First-principles data

[r2SCAN+rVV10] Ba2Pd3AgSb4 (P-4m2): formation energy = -0.81 eV per atom
[r²SCAN] cubic sodium hexafluorotantalate (Fm-3m): formation energy = -3.47 eV per atom